DFT results

The (110) surface of Mn2RuSn [F-43m] (8.6 Å film) was studied in r²SCAN (remark: doubtful: it includes the strain energy of another functional's geometry), where its surface energy equals 1.1 J/m². The (100) surface of Sc₃Pd₇ [C2/m, monoclinic] (14.1 Å film) was studied in MACE-MPA-0 (machine-learned potential), where its surface energy equals 1.3 J/m². The (001) surface of AuIn₃ [Pmmn, orthorhombic] (18.1 Å film) was studied in r²SCAN+D3(BJ)-ATM+SOC (remark: doubtful: it includes the strain energy of another functional's geometry), where its surface energy equals 0.6 J/m². Within GGA-PBEsol, the (10-10) surface of Ca₃MnGa₃Ge₂ [P-62m, hexagonal] (18.1 Å film) is found to have a surface energy of 1.0 J/m².